First-principles data

Formula, Space group, Functional, Result
TiCu3Zn4, P4/mmm, HSE06, density of states within about 0.2 eV of the Fermi level 0.459 states/eV per atom
AgCo4Sn, "F-43m, no. 216", PBEsol+SOC, magnetic moment 0.97 μB/atom